Computed values

At the strained cells' stresses (r2SCAN+rVV10) level, AgZnInS3 (Cm) shows a longitudinal modulus used as AMSET input of 94 GPa.
At the r²SCAN level, rock-salt hafnium nitride (Fm-3m) shows a formation enthalpy of -1.92 eV/atom. As measured, it has a formation enthalpy of -88.2 kcal/mol (B1, 298 K).
According to anisotropic Eliashberg theory in r2SCAN, La5Ru2 (C2/c) has an anisotropic Eliashberg T_c (r2SCAN, with any spin-orbit correction) of 3.7 K.
According to r2SCAN, with PBEsol+U's ε∞, MnInAlS4 (Pnma) has a total (electronic + ionic) dielectric constant of 15.7.
According to r²SCAN, Ti4CrBi2 (I4/mcm) has a formation enthalpy of -0.23 eV/atom.
According to the bands' velocities (r2SCAN, with PBEsol's spin-orbit correction), ZrTa2N (P4/nmm) has a plasma frequency (r2SCAN, with any SOC correction) of 4.22 eV.
At the r2SCAN+U with the gap of HSE06, with independent particles level, iron antimonate (FeSbO4) (I4_1md) shows an extinction coefficient κ of the film at a wavelength of 248 nm of 0.87 and a real part of the film's complex refractive index at 248 nm of 2.46.
At the r2SCAN, with independent particles level, AuHg (P63/mmc) shows an extinction coefficient κ of the film at a wavelength of 248 nm of 1.79 and a real part of the film's complex refractive index at 248 nm of 1.13.
According to r²SCAN, ordered Hf0.5Ti1.5N (Amm2) has an intrinsic resistivity at 300 K of 28.3 μΩ-cm.
According to r2SCAN+rVV10, Rb4As3 (Cmcm) has an incompressibility of 17 GPa.
According to phonons at Γ and the response to a field (r2SCAN+rVV10), MgZnTeSe (R3m) has a static dielectric constant used in AMSET of 8.4 and a ħω_po of 33 meV.
At the r²SCAN level, Cu3InTe4 (P3m1) shows a net magnetic moment μ of 0.00 Bohr magnetons per atom.